Within r2SCAN+rVV10//rev-vdW-DF2, the reaction Ti(N(CH3)2)4* + H* → Ti(N(CH3)2)3* + HN(CH3)2* on Si-terminated C54-TiSi2(111) (remark: the same calculation in rev-vdW-DF2 missed its lab check; a lower path, on which other bonds change too, may exist; the barrier may be far too high, as the path may not begin at the reactant's lowest pose; only an estimate, as no saddle converged) is found to have an activation barrier with respect to the separately adsorbed reactants of 1.40 eV.
Within r2SCAN with HSE06 band edges, Au on Ge's site in GeSi3 (P-4m2) (an ordered alloy, with the pure elements as reservoirs) (remark: not checked against measurements) is found to have an energy of defect formation with the Fermi level at the gap centre of 1.59 eV and a stable charge state q at midgap E_F of 0.00 e.
Within PBEsol on r2SCAN+rVV10 geometries, a slab model of the orthorhombic Pca21 HfO2 (001) surface (free-standing, 2 cation layers) (2 H2O added per 26 Å² cell on each of the two surfaces, polar c axis, (+) and (−) faces those of the as-cut slab) (remark: not checked against measurements; the film left that phase as it relaxed, and what it became depends on the search) is found to have a surface excess energy per unit area relative to the parent crystal and gaseous H2O at 0 K, averaged over both sides of -0.251 J m⁻² and an E_rel w.r.t. monoclinic P21/c bulk and H2O(g) at 0 K of -145.5 meV per cation.
SiMeCl3 adsorbed on bare Si(100), with buckled dimers (p(2×2)) (coverage 0.85 per nm², reacted: split into SiCH3Cl2 (on Si) and Cl (on Si), 1 Si-Cl bond opened) was studied in HSE06-D3//r2SCAN+rVV10 (remark: the same calculation in r2SCAN+rVV10 missed its lab check; other products may be lower), where its adsorption energy with surface reaction, referenced to the gas-phase molecule (exothermic negative) equals -2.71 eV.
the gas-phase reaction TeH(OEt) → TeH(OH) + C2H4 was studied in transition-state theory on ωB97M(2)//PBE0-D3(BJ) (remark: not checked against measurements), where its log10 of the high-pressure-limit rate constant in s⁻¹ at 200 °C equals -14.5, its log10 of the high-pressure-limit rate constant in s⁻¹ at 300 °C equals -9.6 and its log10 of the high-pressure-limit rate constant in s⁻¹ at 400 °C equals -6.1.
Within transition-state theory on r2SCAN+rVV10, the etch step (*O)3Si(CH3) + H2O(g) → (*O)2Si(CH3)(OH) + *OH (H2O breaking the Si-O back bond) on α-cristobalite SiO2(101) with 4.9 Si-CH3 per nm² (simulation cell of 1.63 nm²) (remark: this method missed its lab check on barriers; a lower path may exist) is found to have a log₁₀ of the barrier-crossing rate (s⁻¹ per free site) from the gas phase at 25 °C and 1 Torr of -22.7, a log₁₀ of the barrier-crossing rate (s⁻¹ per free site) from the gas phase at 250 °C and 1 Torr of -12.2, a log₁₀ of the barrier-crossing rate (s⁻¹ per free site) from the gas phase at 600 °C and 1 Torr of -6.6, a log10 of the elementary-step rate constant in s⁻¹ from the adsorbed state at T = 25 °C of -18.5, a log10 of the elementary-step rate constant in s⁻¹ from the adsorbed state at T = 250 °C of -5.6 and a log10 of the elementary-step rate constant in s⁻¹ from the adsorbed state at T = 600 °C of 1.2.
RuO4 adsorbed on a full inhibitor layer of butanal (bound by butanal → C4H7O* + ½ H2; 3.8 per nm²) on bare Ru(0001) slab (A = 1.57 nm² per cell) was studied in transition-state theory on rev-vdW-DF2//r2SCAN+rVV10 (remark: not checked against measurements; it binds more strongly between the inhibitors; the adsorbed precursor is ionized, so this holds only at about one per cell; with estimated vibrations), where its Arrhenius E_des for intact molecular desorption at 250 °C equals 0.80 eV, its log10 of the first-order rate constant for molecular desorption in s⁻¹ at 150 °C equals 5.8, its log10 of the first-order rate constant for molecular desorption in s⁻¹ at 250 °C equals 7.7 and its log10 of the first-order rate constant for molecular desorption in s⁻¹ at 350 °C equals 8.9.
Within RPBE//rev-vdW-DF2, COOH adsorbed on Ni-terminated δ-Ni2Si(100) (axes b < a < c) (remark: the same calculation in rev-vdW-DF2 missed its lab check) is found to have an E_f [H2O(g)/CH4(g)/H2(g) reference] of 1.98 eV.
Within PBEsol, lanthanum-doped wurtzite AlN (25% of cation sites) with dopants filling consecutive basal planes in turn (lowest unconstrained ferroelectric switching pathway identified for 48 f.u., Al36La12N48 supercell, zero external stress) (remark: not checked against measurements; the path passes a structure below both polar states) is found to have a ΔE_sw (switching barrier) of 73.6 meV per formula unit.
hexafluoroacetylacetone (enol) adsorbed on hydroxylated bixbyite Y2O3(111), with 3.1 bridging OH per nm² (adsorbed as the whole molecule, 0.52 per square nanometre) was studied in HSE06-D3//r2SCAN+rVV10 (remark: not checked against measurements; at best metastable, as a reacted form is lower in r2SCAN+rVV10), where its adsorption energy, defined as E(adsorbate/surface) − E(surface) − E(free adsorbate) equals -2.64 eV.
the gas-phase DEA channel In(NH2) + e⁻ → In⁻ + NH2 was studied in B2GP-PLYP-D3(BJ)//ωB97X-D3(BJ) (remark: not checked against measurements; an atom's spin-orbit lowering may be too small), where its reaction threshold energy from thermochemistry at 0 K equals 2.83 eV.
Within r²SCAN, a free-standing (111) slab, 3.11 nm thick, of Ir (Fm-3m) (14-atomic-layer slab, ordered O adsorption on the top side at a coverage of 7.8 × 10¹⁴ atoms/cm², conduction along [1-21] at 300 K) (remark: not checked against measurements) is found to have a ballistic conductance per unit width of 59.4 G₀/nm, a Sharvin conductance per unit cross section G_Sh/A of 1.48 ×10¹⁵ S/m², a conductance per unit cross section relative to bulk in the ballistic limit of 0.743, a conductivity normalised by its bulk value at the same constant τ of 0.577 and a fraction of the adsorbate-free film's ballistic conductance along the same lattice direction of 0.873.
F_O in low-density a-InGaZnO4 (5.24 g/cm³) (O site with d(O–Ga) = 1.83 Å, d(O–Zn) = 1.98 Å, d(O–In) = 2.05 Å in the defect-free cell) was studied in DD-PBE0 (remark: a learned potential made the glass; not checked against measurements; one site in one model; includes a lasting rearrangement of the glass), where its (-/+) thermodynamic transition level below the conduction band edge equals 0.30 eV.
the reaction C2H6* → C2H5* + H* on Ni(111) was studied in rev-vdW-DF2 (remark: not checked against measurements), where its ΔE_rxn (species adsorbed separately) equals 0.05 eV.
the gas-phase ion-pair formation e⁻ + MoCp2Br → MoCp2⁺ + Br⁻ + e⁻ was studied in B2GP-PLYP-D3(BJ)//ωB97X-D3(BJ) (remark: not checked against measurements), where its reaction threshold energy from thermochemistry at 0 K equals 5.82 eV.
the aqueous cleavage of the Si-Si bond of SiHF2-SiH3 (a cluster model of silicon) by OH⁻ (3 further explicit waters, etchant at 1 mol/L, associative path) was studied in LC-ωPBE-D3(BJ)/SMD//B3LYP-D4 (remark: this method missed its lab check), where its G_rel of the reactant complex (RC) at 25 °C, with the infinitely separated reactants set to zero equals 35.4 kJ/mol, its G_rel of the 1st intermediate (adduct, T = 25 °C, referenced to separated reactants) equals -56.6 kJ/mol, its G_rel of the second TS (Si–Si bond rupture, 25 °C, zero at the isolated reactants) equals 6.3 kJ/mol, its G_rel of intermediate 2 after bond scission and attachment of a new group to the center (25 °C, reference: separated reactants) equals 0.3 kJ/mol, its free energy of the third transition state (2 hydrogen transfers) relative to the isolated reactants at 25 °C equals 1.5 kJ/mol and its Gibbs energy ΔG of the post-reactive complex relative to the reactants at infinite separation (25 °C) equals -165.2 kJ/mol.